{"formula": "PtPd5GeSi2(010) slab", "sg": "No. 38", "case": "5.6 Å slab", "xc": "DFT-r2SCAN", "remark": "doubtful: the k-mesh, or the interpolation on it, may be too coarse", "work function Φ [eV]": 4.7}